Relaxed structures from a DFT study of the reaction (CH3)3CNH2* → (CH3)3CNH* + H* on Mo(110) precovered with 8.0 Cl per nm²

They can include metastable forms and reference structures, such as a clean host or a free molecule. Learned potentials proposed many of the starting structures, and made any amorphous part.

A slab (Cl9Mo64), relaxed in rev-vdW-DF2 with the first 32 atoms held:
73
Lattice="10.9074 0 0 -3.6358 10.2836 0 0 0 25" pbc="T T F"
Mo 0 0 6
Mo 2.727 0 6
Mo 5.454 0 6
Mo 8.181 0 6
Mo -0.909 2.571 6
Mo 1.818 2.571 6
Mo 4.545 2.571 6
Mo 7.272 2.571 6
Mo -1.818 5.142 6
Mo 0.909 5.142 6
Mo 3.636 5.142 6
Mo 6.363 5.142 6
Mo -2.727 7.713 6
Mo 0 7.713 6
Mo 2.727 7.713 6
Mo 5.454 7.713 6
Mo 0.909 1.285 8.226
Mo 3.636 1.285 8.226
Mo 6.363 1.285 8.226
Mo 9.089 1.285 8.226
Mo 0 3.856 8.226
Mo 2.727 3.856 8.226
Mo 5.454 3.856 8.226
Mo 8.181 3.856 8.226
Mo -0.909 6.427 8.226
Mo 1.818 6.427 8.226
Mo 4.545 6.427 8.226
Mo 7.272 6.427 8.226
Mo -1.818 8.998 8.226
Mo 0.909 8.998 8.226
Mo 3.636 8.998 8.226
Mo 6.363 8.998 8.226
Mo 2.733 0.011 10.418
Mo 5.461 0.009 10.444
Mo 4.556 2.593 10.403
Mo 7.263 2.576 10.387
Mo 6.345 5.123 10.403
Mo 9.084 5.131 10.444
Mo 8.171 7.703 10.417
Mo -0.883 2.554 10.522
Mo 1.813 2.563 10.469
Mo 0.905 5.144 10.538
Mo 3.628 5.147 10.452
Mo 0.004 7.71 10.469
Mo 2.723 7.716 10.538
Mo 5.46 7.72 10.469
Mo -3.624 10.275 10.494
Mo 4.569 10.264 10.522
Mo 3.624 1.298 12.515
Mo 5.512 3.814 12.536
Mo 7.255 6.434 12.516
Mo -1.824 9.003 12.533
Mo 6.336 1.315 12.621
Mo 8.995 1.352 12.566
Mo -0.031 3.865 12.643
Mo 8.143 3.87 12.621
Mo 3.617 9.023 12.643
Mo 2.797 3.795 12.66
Mo -0.899 6.412 12.717
Mo 1.834 6.415 12.676
Mo 4.626 6.381 12.66
Mo 0.927 8.993 12.717
Mo 0.949 1.223 12.843
Mo 6.435 8.98 12.843
Cl 2.631 0.194 14.55
Cl 10.102 0.569 14.62
Cl 1.263 3.046 14.592
Cl -1.511 4.62 14.605
Cl 3.241 5.42 14.561
Cl 0.545 7.326 14.63
Cl 7.965 7.738 14.55
Cl 4.821 8.076 14.592
Cl 2.411 10.166 14.604
